First-principles data

Crystal & Space group & Method & Result \\
\hline
Hf4CN & I41md, no. 109 & r2SCAN meta-GGA & nearest-neighbour Hf–N distance 2.23 Å; nearest-neighbour Hf–C distance 2.26 Å \\
Zr2SnSb3 & P-4m2 & r2SCAN meta-GGA & bulk modulus B_0 91 GPa \\
Ba3Sc2AmO9 & P-3m1, no. 164 & HSE06 hybrid DFT & calculated minimum direct band gap 1.71 eV \\
BaGdAuSe2S & Cmcm, no. 63 & r2SCAN+rVV10 & formation enthalpy -1.78 eV per atom \\
K2LaCeTe4 & P2/m, no. 10 & r2SCAN+rVV10 & mean Bader charge on potassium atoms 0.80 e; mean Bader charge on lanthanum atoms 1.76 e; mean Bader charge on cerium atoms 1.72 e; mean Bader charge on tellurium atoms -1.27 e \\
Y3MgCu8 & R3m, no. 160 & r2SCAN meta-GGA & PDOS(E_F) of yttrium 4d orbitals per eV per atom of Y 1.13; PDOS(E_F) of copper 3d orbitals per eV per atom of Cu 0.16 \\
RuPtAl2 & P4/mmm, no. 123 & r2SCAN meta-GGA & L* (CIELAB colour) 74; CIE 1976 a* coordinate -1; CIELAB b* 5; C*_ab 5 \\
CaMo2O5(SeO3)2 & P-1, no. 2 & r2SCAN+rVV10 shifted to the HSE06 gap & index of refraction at 589 nm for polarization perpendicular to the ac-plane 2.03; refractive index n for 589 nm light polarised at 8° to the c axis 2.20; index of refraction at 589 nm along a principal axis tilted 14° from a 2.24 \\
Cu3ZnFe4O12 & Im-3, no. 204 & r2SCAN+U & formation enthalpy -1.11 eV per atom \\
Rb3Sn4Br12 & Im-3, no. 204 & r2SCAN+rVV10 & ratio of absorption cross-section to particle volume for a small sphere suspended in water at wavelengths of 400 to 700 nm 7.1 μm²/μm³; ratio of absorption cross-section to particle volume for a small sphere suspended in water at wavelengths of 700 to 1350 nm 1.2 μm²/μm³ \\
C24H24MnN2O8 & P-1, no. 2 & r2SCAN+rVV10 shifted to the HSE06 gap & principal refractive index at 589 nm (7° from b) 1.53; index of refraction at 589 nm along a principal axis tilted 22° from a 1.88; refractive index n for 589 nm light polarised at 22° to the c axis 2.11 \\
PtGeS4 & C2/m, no. 12 & r2SCAN+rVV10 & calculated smallest direct gap including spin–orbit coupling (SOC) 1.65 eV \\
BaPd6Ga4 & P-6m2, no. 187 & r2SCAN meta-GGA & resistivity–mean free path product along the worst axis 20.8 ×10⁻¹⁶ Ω m² \\
kurgantaite (SrCaB5O9Cl·H2O) & - & r2SCAN meta-GGA & energy above the ground-state hull 0.0 meV atom⁻¹; E_coh per atom 6.05 eV per atom; density 3.02 g/cm3 \\
Ba5CrN5 & C2/m, no. 12 & r2SCAN+rVV10 & elastic modulus c11 82.6 GPa; elastic modulus c12 31.0 GPa; elastic modulus c13 14.6 GPa; elastic modulus c22 83.1 GPa; elastic modulus c23 24.4 GPa; elastic modulus c33 50.1 GPa \\
Cs2Zn(CO3)2 & R-3m & r2SCAN + SOC & energy separation of the spin-split valence bands 0.00 meV; α (VB spin splitting) 0.00 eV Å; conduction-electron spin splitting 0.00 meV; SOC-induced spin-splitting parameter α (conduction band) 0.00 eV Å \\